Simulation summary

Cr3Pt12V (Im-3m) | DFT (PBEsol) | calculated band gap: 0.0 eV
FePTe(001) (P2_1/c), 5.5 Å thick film | hybrid DFT (HSE06) | calculated band gap: 0.0 eV